Calculated properties

formula	space group	method	result
trigonal molybdenum manganese gallium carbide (MoMn₃Ga₂C₂)	No. 156	r2SCAN + spin-orbit coupling	magnetocrystalline anisotropy constant -0.26 MJ/m³; E_MCA -0.051 meV per magnetic atom
tetragonal lanthanum iron cobalt germanide (LaFeCoGe₂)	No. 119	r2SCAN + spin-orbit coupling	magnetocrystalline anisotropy constant 0.98 MJ/m³; E_MCA 0.27 meV per magnetic atom
Fr2NaMoBr6	Fm-3m	r2SCAN + spin-orbit coupling	magnetocrystalline anisotropy constant 0.0017 MJ/m³; E_MCA 0.0035 meV per magnetic atom
Mo2FeB2	Immm	r2SCAN + spin-orbit coupling	magnetocrystalline anisotropy constant 0.22 MJ/m³; E_MCA 0.071 meV per magnetic atom
monoclinic manganese phosphide (Mn₃P₄)	No. 12	r2SCAN + spin-orbit coupling	magnetocrystalline anisotropy constant 0.37 MJ/m³; E_MCA 0.073 meV per magnetic atom
NaAlCrF6	Imma	r2SCAN + spin-orbit coupling	magnetocrystalline anisotropy constant 0.070 MJ/m³; E_MCA 0.049 meV per magnetic atom
monoclinic lithium barium vanadium fluoride (LiBaVF₆)	No. 5	r2SCAN + spin-orbit coupling	magnetocrystalline anisotropy constant 0.016 MJ/m³; E_MCA 0.013 meV per magnetic atom
tetragonal intermetallic Ca₂Co	No. 139	r2SCAN + spin-orbit coupling	magnetocrystalline anisotropy constant -0.27 MJ/m³; E_MCA -0.14 meV per magnetic atom
tetragonal manganese palladium antimonide (MnPd₁₅Sb₄)	No. 123	r2SCAN + spin-orbit coupling	magnetocrystalline anisotropy constant -0.024 MJ/m³; E_MCA -0.048 meV per magnetic atom
YNbFe10	Pmmm	r2SCAN + spin-orbit coupling	magnetocrystalline anisotropy constant 0.044 MJ/m³; E_MCA 0.0046 meV per magnetic atom; anisotropy field Ba 0.069 T; hardness parameter κ 0.15; theoretical limit of the magnetic energy product (BH)_max 84 kJ/m³
tetragonal intermetallic Ti₉Zn₂Ga	No. 123	r2SCAN + spin-orbit coupling	magnetocrystalline anisotropy constant -0.0014 MJ/m³; E_MCA -0.0003 meV per magnetic atom
YFeCo	Imma	r2SCAN + spin-orbit coupling	magnetocrystalline anisotropy constant 0.61 MJ/m³; E_MCA 0.092 meV per magnetic atom; anisotropy field Ba 2.1 T; hardness parameter κ 1.19; theoretical limit of the magnetic energy product (BH)_max 108 kJ/m³
ScCrF6	Fm-3m	r2SCAN + spin-orbit coupling	magnetocrystalline anisotropy constant -0.017 MJ/m³; E_MCA -0.013 meV per magnetic atom
tetragonal V₂MnNiIr₂Al₂	No. 115	r2SCAN + spin-orbit coupling	magnetocrystalline anisotropy constant -0.24 MJ/m³; E_MCA -0.040 meV per magnetic atom
YFeSbO6	P312	r2SCAN + spin-orbit coupling	magnetocrystalline anisotropy constant 1.53 MJ/m³; E_MCA 1.1 meV per magnetic atom; anisotropy field Ba 9.2 T; hardness parameter κ 3.31; theoretical limit of the magnetic energy product (BH)_max 35 kJ/m³
tetragonal intermetallic ScFe₄Zn₈	No. 139	r2SCAN + spin-orbit coupling	magnetocrystalline anisotropy constant -0.55 MJ/m³; E_MCA -0.16 meV per magnetic atom